Simulation summary

* LaCoGe3 in I4mm: DFT (r2SCAN) energy of formation -0.58 eV per atom